Within ωB97M-V/SMD//B3LYP-D4, the SiF₃-N(SiH₃)₂ + H₃PO₄ reaction in water (Si–N bond breaking, silicon nitride cluster model) (1 extra explicit H2O, 1 M etchant, associative mechanism) (remark: this method missed its lab check; ωB97M-V's Si-N barriers are far below those from measured etch rates) is found to have a gas-phase electronic energy component of the Gibbs free energy of activation at 25 °C of -38.3 kJ/mol, a continuum solvation component of the Gibbs free energy barrier at 25 °C of 18.0 kJ/mol, a ΔZPE‡ at 25 °C of 2.4 kJ/mol, a thermal contribution to the activation enthalpy (excluding zero-point energy) at 25 °C of -4.1 kJ/mol and an activation entropy term −TΔS‡ at 25 °C of 64.5 kJ/mol.
Within ωB97M-V/SMD//B3LYP-D4, the aqueous cleavage of the Ge-O bond of Ge(OH)3-OSiH3 (a cluster model of SiGe's oxide) by water (4 further explicit waters, in pure water, associative path) (remark: this method missed its lab check) is found to have a gas-phase electronic energy component of the Gibbs free energy of activation at 25 °C of -39.0 kJ/mol, a continuum solvation component of the Gibbs free energy barrier at 25 °C of 11.9 kJ/mol, a ΔZPE‡ at 25 °C of 17.5 kJ/mol, a thermal contribution to the activation enthalpy (excluding zero-point energy) at 25 °C of -8.5 kJ/mol and an activation entropy term −TΔS‡ at 25 °C of 71.0 kJ/mol.
Within ωB97M-V/SMD//B3LYP-D4, OH⁻ attack on cluster-modeled low-k organosilicate (Si(CH₃)(OH)₂-OSiH₃) in water with Si-O bond rupture (no extra explicit H2O, [etchant] = 1 M, associative mechanism) (remark: this method missed its lab check; with so few waters the barrier may be far off) is found to have a gas-phase electronic energy component of the Gibbs free energy of activation at 25 °C of 28.9 kJ/mol, a continuum solvation component of the Gibbs free energy barrier at 25 °C of 22.3 kJ/mol, a ΔZPE‡ at 25 °C of 0.1 kJ/mol, a thermal contribution to the activation enthalpy (excluding zero-point energy) at 25 °C of -3.1 kJ/mol and an activation entropy term −TΔS‡ at 25 °C of 8.1 kJ/mol.
the aqueous cleavage of the Si-N bond of SiCl(OH)2-NHSiH3 (a cluster model of nitride with leftover Cl) by H2F3⁻ (1 M etchant, 3 more waters treated explicitly, associative channel) was studied in ωB97M-V/SMD//B3LYP-D4 (remark: this method missed its lab check; ωB97M-V's Si-N barriers are far below those from measured etch rates), where its gas-phase electronic energy component of the Gibbs free energy of activation at 25 °C equals -80.7 kJ/mol, its continuum solvation component of the Gibbs free energy barrier at 25 °C equals 44.1 kJ/mol, its ΔZPE‡ at 25 °C equals 10.3 kJ/mol, its thermal contribution to the activation enthalpy (excluding zero-point energy) at 25 °C equals -3.1 kJ/mol and its activation entropy term −TΔS‡ at 25 °C equals 62.9 kJ/mol.
Nb–O bond cleavage in NbO(OH)₂-ONbO(OH)₂ (a cluster model of Nb₂O₅) by H₂O₂ in aqueous solution with the reagent's O–O bond left intact (3 added explicit waters, c(etchant) = 1 mol/L, via initial addition of the new group to the metal) was studied in ωB97M-V/SMD//B3LYP-D4 (remark: this method missed its lab check; another path, with a much lower barrier, may be taken instead; rough, as its top isn't a saddle; the metal has fewer neighbors than in many solids, so may react far more easily than its film; the metal may hold too few waters; ωB97M-V's barriers on metals are below measured ones; forms with a further bridge, which can be much lower, were left out), where its gas-phase electronic energy component of the Gibbs free energy of activation at 25 °C equals 70.1 kJ/mol, its continuum solvation component of the Gibbs free energy barrier at 25 °C equals -28.2 kJ/mol, its ΔZPE‡ at 25 °C equals -3.5 kJ/mol, its thermal contribution to the activation enthalpy (excluding zero-point energy) at 25 °C equals -0.1 kJ/mol and its activation entropy term −TΔS‡ at 25 °C equals -1.9 kJ/mol.
Within ωB97M-V/SMD//B3LYP-D4, the aqueous oxidation of the Si-Si bond of Si(OH)-Si at a corner of a ten-atom cage cut from silicon and capped with H, as on a (111) face (a cluster model of silicon) by peracetic acid with HF (3 additional explicit water molecules, 1 M preassociated etchant, stepwise oxidation) (remark: this method missed its lab check) is found to have a gas-phase electronic energy component of the Gibbs free energy of activation at 25 °C of 14.6 kJ/mol, a continuum solvation component of the Gibbs free energy barrier at 25 °C of 13.2 kJ/mol, a ΔZPE‡ at 25 °C of 0.4 kJ/mol, a thermal contribution to the activation enthalpy (excluding zero-point energy) at 25 °C of -1.5 kJ/mol and an activation entropy term −TΔS‡ at 25 °C of 61.4 kJ/mol.
Within ωB97M-V/SMD//B3LYP-D4, the oxidation of the Si-Ge bond in the SiGe cluster model Si(OH)F₂-GeH₃ by aqueous peracetic acid (extra explicit H2O: 3, etchant: 1 mol/L, reaction type: multistep oxidation) (remark: this method missed its lab check; ωB97M-V's barriers for Ge and SiGe are far above those from measured etch rates) is found to have a gas-phase electronic energy component of the Gibbs free energy of activation at 25 °C of 12.4 kJ/mol, a continuum solvation component of the Gibbs free energy barrier at 25 °C of -14.6 kJ/mol, a ΔZPE‡ at 25 °C of 6.8 kJ/mol, a thermal contribution to the activation enthalpy (excluding zero-point energy) at 25 °C of -2.8 kJ/mol and an activation entropy term −TΔS‡ at 25 °C of 61.2 kJ/mol.
the aqueous cleavage of the B-O bond of B(OH)2-OSi(OH)3 (a cluster model of borosilicate glass) by H3PO4 (1 further explicit water, etchant at 1 mol/L, associative path) was studied in ωB97M-V/SMD//B3LYP-D4 (remark: this method missed its lab check), where its gas-phase electronic energy component of the Gibbs free energy of activation at 25 °C equals -52.7 kJ/mol, its continuum solvation component of the Gibbs free energy barrier at 25 °C equals 38.5 kJ/mol, its ΔZPE‡ at 25 °C equals 3.7 kJ/mol, its thermal contribution to the activation enthalpy (excluding zero-point energy) at 25 °C equals -5.6 kJ/mol and its activation entropy term −TΔS‡ at 25 °C equals 65.9 kJ/mol.
Within ωB97M-V/SMD//B3LYP-D4, the Si-Si bond oxidation of SiH(OSiH₃)(SiH₃)-SiH₃ (cluster model of silicon's native oxide) by H₂O₂ with NH₃ in aqueous solution (3 additional explicit water molecules, 1 M preassociated etchant, stepwise oxidation) (remark: this method missed its lab check) is found to have a gas-phase electronic energy component of the Gibbs free energy of activation at 25 °C of -5.0 kJ/mol, a continuum solvation component of the Gibbs free energy barrier at 25 °C of -15.3 kJ/mol, a ΔZPE‡ at 25 °C of 8.8 kJ/mol, a thermal contribution to the activation enthalpy (excluding zero-point energy) at 25 °C of -1.4 kJ/mol and an activation entropy term −TΔS‡ at 25 °C of 61.4 kJ/mol.
Within ωB97M-V/SMD//B3LYP-D4, the wet-etch reaction in which aqueous HF₂⁻ breaks the Si-Si bond of silicon modeled as a Si(SiH₃)F₂-SiH₃ cluster (1 M etchant, 4 more waters treated explicitly, associative channel) (remark: this method missed its lab check) is found to have a gas-phase electronic energy component of the Gibbs free energy of activation at 25 °C of 112.1 kJ/mol, a continuum solvation component of the Gibbs free energy barrier at 25 °C of -68.9 kJ/mol, a ΔZPE‡ at 25 °C of 1.6 kJ/mol, a thermal contribution to the activation enthalpy (excluding zero-point energy) at 25 °C of -3.4 kJ/mol and an activation entropy term −TΔS‡ at 25 °C of 8.9 kJ/mol.
the aqueous cleavage of the Sn-O bond of Sn(CH3)(OH)2-OSn(OH)2CH3 (a cluster model of a tin-oxo resist) by F⁻ (3 added explicit waters, c(etchant) = 1 mol/L, via initial addition of the new group to the metal) was studied in ωB97M-V/SMD//B3LYP-D4 (remark: this method missed its lab check; the metal has fewer neighbors than in many solids, so may react far more easily than its film; the metal may hold too few waters; ωB97M-V's barriers on metals are below measured ones; forms with a further bridge, which can be much lower, were left out), where its gas-phase electronic energy component of the Gibbs free energy of activation at 25 °C equals 54.8 kJ/mol, its continuum solvation component of the Gibbs free energy barrier at 25 °C equals -16.9 kJ/mol, its ΔZPE‡ at 25 °C equals -8.5 kJ/mol, its thermal contribution to the activation enthalpy (excluding zero-point energy) at 25 °C equals 1.4 kJ/mol and its activation entropy term −TΔS‡ at 25 °C equals -2.8 kJ/mol.
Within ωB97M-V/SMD//B3LYP-D4, the F⁻-mediated oxidation of the Ge-H linkage of cluster GeH₂(SiH₃)-H (SiGe model) by H₂O₂ in H2O (3 more explicit waters, c(etchant) = 1 mol/L, etchant preassembled, oxidation in one step) (remark: this method missed its lab check; B3LYP-D4 and ωB97M-V disagree, so the saddle may be misplaced; probably too high, as this functional overestimates saddles with a long O-O bond; ωB97M-V's barriers for Ge and SiGe are far above those from measured etch rates) is found to have a gas-phase electronic energy component of the Gibbs free energy of activation at 25 °C of 142.4 kJ/mol, a continuum solvation component of the Gibbs free energy barrier at 25 °C of -6.6 kJ/mol, a ΔZPE‡ at 25 °C of -10.4 kJ/mol, a thermal contribution to the activation enthalpy (excluding zero-point energy) at 25 °C of 4.7 kJ/mol and an activation entropy term −TΔS‡ at 25 °C of 34.9 kJ/mol.
Si–O bond cleavage in Si(OH)₃-OSiH₃ (a cluster model of SiO₂) by H₃PO₄ in aqueous solution (1 M etchant, 2 more waters treated explicitly, associative channel) was studied in ωB97M-V/SMD//B3LYP-D4 (remark: this method missed its lab check), where its gas-phase electronic energy component of the Gibbs free energy of activation at 25 °C equals -1.6 kJ/mol, its continuum solvation component of the Gibbs free energy barrier at 25 °C equals 1.3 kJ/mol, its ΔZPE‡ at 25 °C equals 6.1 kJ/mol, its thermal contribution to the activation enthalpy (excluding zero-point energy) at 25 °C equals -4.0 kJ/mol and its activation entropy term −TΔS‡ at 25 °C equals 62.5 kJ/mol.
Within ωB97M-V/SMD//B3LYP-D4, Si–C bond oxidation by H₂O₂ in aqueous solution for the Si(OH)F₂-CH₃ cluster model of low-k organosilicate glass (extra explicit H2O: 3, etchant: 1 mol/L, reaction type: multistep oxidation) (remark: this method missed its lab check; probably too high, as this functional overestimates saddles with a long O-O bond) is found to have a gas-phase electronic energy component of the Gibbs free energy of activation at 25 °C of 67.3 kJ/mol, a continuum solvation component of the Gibbs free energy barrier at 25 °C of 27.0 kJ/mol, a ΔZPE‡ at 25 °C of 1.5 kJ/mol, a thermal contribution to the activation enthalpy (excluding zero-point energy) at 25 °C of -0.6 kJ/mol and an activation entropy term −TΔS‡ at 25 °C of 51.7 kJ/mol.
the aqueous cleavage of the Ti-N bond of Ti(NH2)3-NHTi(NH2)3 (a cluster model of a nitrogen-rich nitride of Ti) by HF2⁻ (3 further explicit waters, etchant at 1 mol/L, a path on which the metal first binds the new group) was studied in ωB97M-V/SMD//B3LYP-D4 (remark: this method missed its lab check; rough, as its top isn't a saddle; the metal has fewer neighbors than in many solids, so may react far more easily than its film; the metal may hold too few waters; ωB97M-V's barriers on metals are below measured ones; forms with a further bridge, which can be much lower, were left out), where its gas-phase electronic energy component of the Gibbs free energy of activation at 25 °C equals 48.1 kJ/mol, its continuum solvation component of the Gibbs free energy barrier at 25 °C equals 12.2 kJ/mol, its ΔZPE‡ at 25 °C equals -14.9 kJ/mol, its thermal contribution to the activation enthalpy (excluding zero-point energy) at 25 °C equals 1.9 kJ/mol and its activation entropy term −TΔS‡ at 25 °C equals -5.7 kJ/mol.
Within ωB97M-V/SMD//B3LYP-D4, the aqueous cleavage of the Si-O bond of Si(OH)3-OC(O)CH3 (a cluster model of deposited SiO2) by HF (3 further explicit waters, etchant at 1 mol/L, associative path) (remark: this method missed its lab check) is found to have a gas-phase electronic energy component of the Gibbs free energy of activation at 25 °C of 1.4 kJ/mol, a continuum solvation component of the Gibbs free energy barrier at 25 °C of -18.8 kJ/mol, a ΔZPE‡ at 25 °C of 5.2 kJ/mol, a thermal contribution to the activation enthalpy (excluding zero-point energy) at 25 °C of -0.7 kJ/mol and an activation entropy term −TΔS‡ at 25 °C of 51.9 kJ/mol.
Within ωB97M-V/SMD//B3LYP-D4, the wet-etch step in which aqueous H₂F₃⁻ breaks the Si-O bond of Si(OH)₂-O in a Si(OH)₂O(SiH₂O) ring model of strained SiO₂ (1 M etchant, 3 more waters treated explicitly, associative channel) (remark: this method missed its lab check) is found to have a gas-phase electronic energy component of the Gibbs free energy of activation at 25 °C of -100.3 kJ/mol, a continuum solvation component of the Gibbs free energy barrier at 25 °C of 55.8 kJ/mol, a ΔZPE‡ at 25 °C of 9.4 kJ/mol, a thermal contribution to the activation enthalpy (excluding zero-point energy) at 25 °C of -3.1 kJ/mol and an activation entropy term −TΔS‡ at 25 °C of 61.5 kJ/mol.
Within ωB97M-V/SMD//B3LYP-D4, the aqueous cleavage of the Si-O bond of Si(CH3)(OH)2-OSiH3 (a cluster model of a low-k organosilicate) by HF (1 further explicit water, etchant at 1 mol/L, associative path) (remark: this method missed its lab check) is found to have a gas-phase electronic energy component of the Gibbs free energy of activation at 25 °C of 28.4 kJ/mol, a continuum solvation component of the Gibbs free energy barrier at 25 °C of 4.2 kJ/mol, a ΔZPE‡ at 25 °C of 8.5 kJ/mol, a thermal contribution to the activation enthalpy (excluding zero-point energy) at 25 °C of -2.8 kJ/mol and an activation entropy term −TΔS‡ at 25 °C of 47.8 kJ/mol.
the aqueous cleavage of the Si-O bond of Si(OH)3-OPO(OH)2 (a cluster model of phosphosilicate glass) by HO2⁻ (keeping its O-O bond) (1 M etchant, 3 more waters treated explicitly, associative channel) was studied in ωB97M-V/SMD//B3LYP-D4 (remark: this method missed its lab check), where its gas-phase electronic energy component of the Gibbs free energy of activation at 25 °C equals 72.3 kJ/mol, its continuum solvation component of the Gibbs free energy barrier at 25 °C equals -8.3 kJ/mol, its ΔZPE‡ at 25 °C equals -6.5 kJ/mol, its thermal contribution to the activation enthalpy (excluding zero-point energy) at 25 °C equals -4.9 kJ/mol and its activation entropy term −TΔS‡ at 25 °C equals 11.4 kJ/mol.
Within ωB97M-V/SMD//B3LYP-D4, the aqueous cleavage of the Si-N bond of Si(SiH3)2(NH2)-NHSiH3 (a cluster model of silicon-rich nitride) by HF with H3O⁺ (3 extra explicit H2O, [preassociated etchant] = 1 M, associative mechanism) (remark: this method missed its lab check; probably overstates the barrier, as another protonated group would leave first; rough, as its top isn't a saddle; ωB97M-V's Si-N barriers are far below those from measured etch rates) is found to have a gas-phase electronic energy component of the Gibbs free energy of activation at 25 °C of 38.6 kJ/mol, a continuum solvation component of the Gibbs free energy barrier at 25 °C of -4.2 kJ/mol, a ΔZPE‡ at 25 °C of -10.3 kJ/mol, a thermal contribution to the activation enthalpy (excluding zero-point energy) at 25 °C of 1.7 kJ/mol and an activation entropy term −TΔS‡ at 25 °C of -4.5 kJ/mol.
Sc–N bond cleavage in Sc(OH)F(H₂O)-NHSc(OH)₂(H₂O) (a cluster model of ScN) by HF together with H₃O⁺ in aqueous solution (pathway with the new ligand coordinating to the metal first, 3 additional explicit waters, preformed etchant complex at 1 mol/L) was studied in ωB97M-V/SMD//B3LYP-D4 (remark: this method missed its lab check; the metal has fewer neighbors than in many solids, so may react far more easily than its film; the metal may hold too few waters; ωB97M-V's barriers on metals are below measured ones; forms with a further bridge, which can be much lower, were left out), where its gas-phase electronic energy component of the Gibbs free energy of activation at 25 °C equals 98.4 kJ/mol, its continuum solvation component of the Gibbs free energy barrier at 25 °C equals -35.4 kJ/mol, its ΔZPE‡ at 25 °C equals -9.0 kJ/mol, its thermal contribution to the activation enthalpy (excluding zero-point energy) at 25 °C equals -3.9 kJ/mol and its activation entropy term −TΔS‡ at 25 °C equals 8.5 kJ/mol.
Within ωB97M-V/SMD//B3LYP-D4, Ge–Si bond cleavage in GeH₂(SiH₃)-SiH₃ (a cluster model of SiGe) by OH⁻ in aqueous solution (2 more waters included explicitly, 1 mol dm⁻³ etchant, proceeds directly with no adduct) (remark: this method missed its lab check; ωB97M-V's barriers for Ge and SiGe are far above those from measured etch rates) is found to have a gas-phase electronic energy component of the Gibbs free energy of activation at 25 °C of -15.1 kJ/mol, a continuum solvation component of the Gibbs free energy barrier at 25 °C of 87.2 kJ/mol, a ΔZPE‡ at 25 °C of -8.7 kJ/mol, a thermal contribution to the activation enthalpy (excluding zero-point energy) at 25 °C of 3.3 kJ/mol and an activation entropy term −TΔS‡ at 25 °C of 37.4 kJ/mol.
Within ωB97M-V/SMD//B3LYP-D4, the aqueous reaction HfF₃-OSi(OH)₃ + F⁻ (Hf–O cleavage, Hf silicate cluster model) (3 added explicit waters, c(etchant) = 1 mol/L, via initial addition of the new group to the metal) (remark: this method missed its lab check; the metal has fewer neighbors than in many solids, so may react far more easily than its film; the metal may hold too few waters; ωB97M-V's barriers on metals are below measured ones; forms with a further bridge, which can be much lower, were left out) is found to have a gas-phase electronic energy component of the Gibbs free energy of activation at 25 °C of 15.8 kJ/mol, a continuum solvation component of the Gibbs free energy barrier at 25 °C of 43.0 kJ/mol, a ΔZPE‡ at 25 °C of -6.5 kJ/mol, a thermal contribution to the activation enthalpy (excluding zero-point energy) at 25 °C of -0.3 kJ/mol and an activation entropy term −TΔS‡ at 25 °C of 0.8 kJ/mol.
the aqueous cleavage of the Si-Si bond of Si(OH)3-Si(SiH3)3 (a cluster model of silicon) by HF2⁻ (3 further explicit waters, etchant at 1 mol/L, associative path) was studied in ωB97M-V/SMD//B3LYP-D4 (remark: this method missed its lab check), where its gas-phase electronic energy component of the Gibbs free energy of activation at 25 °C equals -90.3 kJ/mol, its continuum solvation component of the Gibbs free energy barrier at 25 °C equals 60.0 kJ/mol, its ΔZPE‡ at 25 °C equals 14.7 kJ/mol, its thermal contribution to the activation enthalpy (excluding zero-point energy) at 25 °C equals -1.1 kJ/mol and its activation entropy term −TΔS‡ at 25 °C equals 58.6 kJ/mol.